| Formula | Space group | System | Theory | Remark | Mean electron mass [electron masses] |
|---|---|---|---|---|---|
| La2Te2S | R-3m | (0001) biaxial strain, ε = -3% | rev-vdW-DF2 | - | 0.40 |
| zinc-blende SiGe | - | uniaxial [001] strain of +1% | PBEsol | - | 0.27 |
| Cu2ZnCdGa2S6 | P1 | +2.4% biaxial strain in the (001) plane, other dimensions held | PBEsol | doubtful: the gap is so narrow that the bands may be inverted | 0.09 |
| C6H6N2O2Te | P-1 | - | LDA | - | 2.01 |
| WSr3O6 | Fm-3m | - | PBEsol | - | 0.76 |
| NaHSe | P21/m | shear strain of +1.5% between the [001] and [010] directions | TASK | - | 0.73 |
| C6H9N3Se2 | P21 | - | optB88-vdW | - | 1.72 |
| AlZn2LiSe4 | I-4 | - | LDA | - | 0.16 |
| TaNa2CsSe3O | Cm | at 1 GPa | LAK | - | 1.67 |
| ZnCd4Se2Te3 | Cm | - | r2SCAN | - | 0.09 |
| PbBa2Te3 | P-3m1 | (0001) biaxial strain, ε∥ = +2%, ε⊥ = 0 | PBEsol | - | 0.24 |
| SnMg4SiO8 | P3m1 | - | r2SCAN | - | 0.45 |